First-principles data

We ran rev-vdW-DF2 on CH3 adsorbed on the Mo(110) surface with 2.3 preadsorbed EtCp ligands per nm² (1.75 nm² surface supercell) and found that its nearest-neighbour C_ads–Mo_surf distance is 2.29 Å and its largest C-H bond length inside the adsorbate is 1.13 Å.